1. orthorhombic B₇InN₈ [Cmm2, #35], pressure: 4 GPa: HSE06 calculated band-gap energy 3.7 eV
2. monoclinic CrMo₃N₄ [P2/m, #10]: PBEsol (remark: doubtful) calculated band-gap energy 0.0 eV
3. Ca2LuTaO6 [P4/mmm]: vdW-DF-cx calculated band-gap energy 0.5 eV
4. InNaO [P4/mmm], +1.2% biaxial strain in the (001) plane: PBEsol calculated band-gap energy 0.0 eV
5. Ir3Co5Si8 [Cm]: PBEsol calculated band-gap energy 0.0 eV
6. hexagonal CN₄TaW₄ [P6̄m2, #187], ε_biax = +2% in the (0001) plane: PBE calculated band-gap energy 0.0 eV
7. Cd2SSe [P4/mmm]: LDA calculated band-gap energy 0.0 eV
8. CsCl-type IrLu, ε_biax = +0.5% in the (001) plane: PBEsol+SOC calculated band-gap energy 0.0 eV
9. hexagonal GaInSe₂ [P6̄m2, #187]: HSE06@PBE calculated band-gap energy 1.1 eV
10. trigonal FeNi₂O₃ [P3̄m1, #164], +1.6% biaxial strain in (101̄0), no Poisson relaxation: PBE (remark: not the ground state) calculated band-gap energy 0.0 eV
11. orthorhombic Fe₂Mn [Fmmm, #69], ε_biax = -1.5% in the (001) plane: PBE calculated band-gap energy 0.0 eV
12. CaH2O2, sheet, on the lattice of CdH2O2: LDA+U calculated band-gap energy 3.8 eV